Calculated properties

GeTiTe$_{3}$ (R$\bar{3}$, #148)
functional: r²SCAN+D3(BJ)
electronic DOS in a window of about ±0.2 eV centered on the Fermi energy: 0.623 states/eV per atom
maximum site-projected spin moment: 0.451 μ_B

Ag5Sn (Cmmm), (010) surface, 18.1 Å film
functional: r2SCAN
electronic DOS in a window of about ±0.2 eV centered on the Fermi energy: 0.343 states/eV per atom

BaAl$_{2}$Sn$_{2}$(100) (P4/nmm, #129), 5.1 Å thick film
functional: HSE06
remark: doubtful
electronic DOS in a window of about ±0.2 eV centered on the Fermi energy: 0.301 states/eV per atom

Pt$_{2}$GaSi(001) (P2$_{1}$/m, #11), 6.2 Å thick film
functional: PBEsol
electronic DOS in a window of about ±0.2 eV centered on the Fermi energy: 0.389 states/eV per atom

Ti3Pd4 (I4/mmm), (101) surface, 9.6 Å film
functional: MS-PBEl
electronic DOS in a window of about ±0.2 eV centered on the Fermi energy: 0.728 states/eV per atom

tin monoselenide (I4/mmm, #139)
functional: r2SCAN
electronic DOS in a window of about ±0.2 eV centered on the Fermi energy: 0.024 states/eV per atom

Ca$_{3}$Ni$_{4}$In$_{4}$, slab cut parallel to the (001) plane, thickness ≈ 8 Å, indices referred to the ordered cell
functional: r2SCAN
electronic DOS in a window of about ±0.2 eV centered on the Fermi energy: 0.679 states/eV per atom

Ti$_{4}$RhPd(101) (P4/mmm, #123), 11.6 Å thick film
functional: HSE12s
electronic DOS in a window of about ±0.2 eV centered on the Fermi energy: 0.561 states/eV per atom

RhPdZnAl (P4mm)
functional: LDA
electronic DOS in a window of about ±0.2 eV centered on the Fermi energy: 0.322 states/eV per atom
average Fermi velocity: 5.743 10⁵ m/s

Pd2AgCu3, (101) film, about 8 Å thick ({310} on the underlying cubic axes), with Ni for the outermost Cu
functional: HISS
electronic DOS in a window of about ±0.2 eV centered on the Fermi energy: 0.189 states/eV per atom
DOS spin polarization near E$_{F}$: 0.01 %
maximum site-projected spin moment: 0.993 μ_B

BaMg$_{2}$AgSi(100) (I4mm, #107), 6.8 Å thick film
functional: r2SCAN
electronic DOS in a window of about ±0.2 eV centered on the Fermi energy: 0.601 states/eV per atom

SrCu$_{2}$Sn(10$\bar{1}$0) (P6$_{3}$/mmc, #194), 7.6 Å thick film
functional: HSE06
remark: doubtful
electronic DOS in a window of about ±0.2 eV centered on the Fermi energy: 0.316 states/eV per atom

BaNi2Ge (R-3m), (11-20) surface, 8.2 Å film
functional: LDA
remark: doubtful
electronic DOS in a window of about ±0.2 eV centered on the Fermi energy: 0.826 states/eV per atom

Sc$_{3}$Se$_{2}$S(001) (Immm, #71), 17.1 Å thick film
functional: PBEsol
electronic DOS in a window of about ±0.2 eV centered on the Fermi energy: 0.505 states/eV per atom

HfRuNiSi$_{2}$(100) (I$\bar{4}$m2, #119), 5.7 Å thick film
functional: PBEsol
electronic DOS in a window of about ±0.2 eV centered on the Fermi energy: 0.772 states/eV per atom

La6CSb2 (Fm-3m), (111) surface, 17.3 Å film
functional: r2SCAN
electronic DOS in a window of about ±0.2 eV centered on the Fermi energy: 1.207 states/eV per atom

UCuAs$_{2}$(100) (P4/nmm, #129), 5.9 Å thick film
functional: PBEsol
electronic DOS in a window of about ±0.2 eV centered on the Fermi energy: 1.819 states/eV per atom
DOS spin polarization near E$_{F}$: 81.50 %
maximum site-projected spin moment: 1.952 μ_B

FeCo$_{2}$Pt$_{3}$Ni$_{2}$(110) (P4mm, #99), 3.8 Å thick film
functional: r2SCAN
electronic DOS in a window of about ±0.2 eV centered on the Fermi energy: 0.717 states/eV per atom
DOS spin polarization near E$_{F}$: -62.14 %
maximum site-projected spin moment: 3.301 μ_B

TaNb$_{2}$C$_{3}$(100) (P4/nmm, #129), 4.7 Å thick film
functional: r²SCAN+SOC
electronic DOS in a window of about ±0.2 eV centered on the Fermi energy: 0.561 states/eV per atom

La$_{4}$CoBi$_{2}$ (I4/mmm, #139)
functional: r2SCAN
electronic DOS in a window of about ±0.2 eV centered on the Fermi energy: 0.702 states/eV per atom

DyCuAs$_{2}$ (P4/nmm, #129)
functional: PBEsol
remark: doubtful: the run may have ended in a false, metastable or unconverged electronic or spin state
electronic DOS in a window of about ±0.2 eV centered on the Fermi energy: 2.469 states/eV per atom
DOS spin polarization near E$_{F}$: -86.91 %

V$_{2}$NiSi$_{2}$(001) (C2/m, #12), 22.8 Å thick film
functional: PBEsol
electronic DOS in a window of about ±0.2 eV centered on the Fermi energy: 0.683 states/eV per atom

Y3NiIn2Ga3 (P-62m), (10-10) surface, 12.3 Å film
functional: BEEF-vdW
electronic DOS in a window of about ±0.2 eV centered on the Fermi energy: 0.590 states/eV per atom

RhPt2Al4 (R-3m), (0001) surface, 13.7 Å film
functional: HSE06
electronic DOS in a window of about ±0.2 eV centered on the Fermi energy: 0.107 states/eV per atom

AuBi, slab cut parallel to the (001) plane, ca. 12 Å thick, outermost gold exchanged for silver
functional: optB88-vdW
electronic DOS in a window of about ±0.2 eV centered on the Fermi energy: 0.442 states/eV per atom

MoPt$_{5}$ (P$\bar{6}$2m, #189)
functional: BEEF-vdW
electronic DOS in a window of about ±0.2 eV centered on the Fermi energy: 1.198 states/eV per atom

V$_{2}$MoSe$_{6}$ (C2/m, #12)
functional: r2SCAN
remark: doubtful
electronic DOS in a window of about ±0.2 eV centered on the Fermi energy: 0.314 states/eV per atom

Th$_{2}$Pd$_{2}$In(100) (P4/mbm, #127), 11.7 Å thick film
functional: r²SCAN+D3(BJ)-ATM+SOC
electronic DOS in a window of about ±0.2 eV centered on the Fermi energy: 0.811 states/eV per atom

Hf$_{3}$NbAl$_{2}$C$_{2}$(11$\bar{2}$0) (P3m1, #156), 6.4 Å thick film
functional: HSE06
electronic DOS in a window of about ±0.2 eV centered on the Fermi energy: 0.396 states/eV per atom

Sc$_{4}$FeAl$_{3}$(110) (P4/mmm, #123), 9.1 Å thick film
functional: PBEsol
electronic DOS in a window of about ±0.2 eV centered on the Fermi energy: 0.911 states/eV per atom
DOS spin polarization near E$_{F}$: -25.90 %
maximum site-projected spin moment: 1.225 μ_B

C54 TiGe2 (Fddd)
functional: r2SCAN
electronic DOS in a window of about ±0.2 eV centered on the Fermi energy: 0.335 states/eV per atom

Ni$_{3}$GeSi, slab cut parallel to the (11$\bar{2}$0) plane, thickness ≈ 8 Å, indices referred to the ordered cell
functional: PBEsol
electronic DOS in a window of about ±0.2 eV centered on the Fermi energy: 0.527 states/eV per atom